First-principles data

Formula	Symmetry	System	Method	Result
GdIr2	Fd-3m	Lu substituting for Gd, 1 in 8	DFT (r2SCAN)	electronic DOS in a window of about ±0.4 eV centered on the Fermi energy 0.720 states/eV per atom; spin polarisation near the Fermi level 10.46 %; net spin magnetization integrated over the cell 49.33 Bohr magnetons; maximum local spin moment 6.842 Bohr magnetons
Ti6PtSn2	P-62m	Cd substituting for Sn, 1 in 6	DFT (PBEsol)	electronic DOS in a window of about ±0.4 eV centered on the Fermi energy 1.101 states/eV per atom
SrMgAlSn2	I-4m2	neutral N interstitial, 45-atom cell	DFT (PBEsol)	electronic DOS in a window of about ±0.4 eV centered on the Fermi energy 0.374 states/eV per atom
hexagonal Hf4GeC2Bi	P-6m2	neutral carbon vacancy, 32-atom simulation cell	DFT (PBEsol)	electronic DOS in a window of about ±0.4 eV centered on the Fermi energy 0.469 states/eV per atom
rhombohedral AgInSeTe	R3m	substitutional iodine on the tellurium site, 1/7 substitution	DFT (PBEsol)	electronic DOS in a window of about ±0.4 eV centered on the Fermi energy 0.242 states/eV per atom
cubic Zr3Zn3N	Fd-3m	substitutional titanium on the zirconium site, 1/12 substitution	hybrid DFT (HSE06)	electronic DOS in a window of about ±0.4 eV centered on the Fermi energy 0.533 states/eV per atom
rhombohedral MgPt2Zn2Ga2	R-3m	neutral magnesium-on-gallium antisite defect, 28-atom simulation cell	DFT (PBEsol)	electronic DOS in a window of about ±0.4 eV centered on the Fermi energy 0.270 states/eV per atom
tetragonal BaAu2InBi	I-4m2	-	r2SCAN+SOC	electronic DOS in a window of about ±0.4 eV centered on the Fermi energy 0.443 states/eV per atom
trigonal HfZrCTe	P-3m1	substitutional tungsten on the hafnium site, 1/8 substitution	DFT-LDA	electronic DOS in a window of about ±0.4 eV centered on the Fermi energy 0.297 states/eV per atom
tetragonal Sc5As4Se	I4/m	neutral scandium self-interstitial, 30-atom simulation cell	hybrid DFT (HSE06)	electronic DOS in a window of about ±0.4 eV centered on the Fermi energy 0.354 states/eV per atom
hexagonal SrRh2	P63/mmc	substitutional silver on the rhodium site (site 1 of 2), 12.5% Ag-doped	WC	electronic DOS in a window of about ±0.4 eV centered on the Fermi energy 1.069 states/eV per atom
MgZr3N	Pmmm	neutral Zr vacancy (site 2 of 2), 30-atom cell	hybrid DFT (HSE06)	electronic DOS in a window of about ±0.4 eV centered on the Fermi energy 0.484 states/eV per atom